{"compound": "c-Si (Fd-3m) at a substitutional Sb doping level of 7.7×10²⁰ cm⁻³ (atomic fraction 1.56%)", "system": "regularly spaced neutral dopants, constrained to the pristine r2SCAN cell, no SO coupling", "method": "LAK on r2SCAN geometries", "remark": "not checked against measurements", "band velocity relative to the undoped band's (corrected for the array's band folding, at the Fermi surface)": 1, "spectral weight kept by the unfolded band (at the Fermi surface) [%]": 92, "share of the band on Sb (at the Fermi surface) [%]": 5.9, "share of the band on the replaced atom before doping (at the Fermi surface) [%]": 1.6}